Calculated properties

crystal & system & functional & remark & lowest unoccupied level of the slab (after the step, with any gaseous product gone, relative to vacuum) [eV] \\
\hline
Si(111):Cl (1 Cl per top Si) & etch step (*Si)3SiCl + MeOH(g) → (*Si)3Si(OCH3) + HCl(g) (MeOH replacing Cl), 1.15 nm² cell & r2SCAN+rVV10 & its k-points omit Γ, so the gap may be too wide & -4.42 \\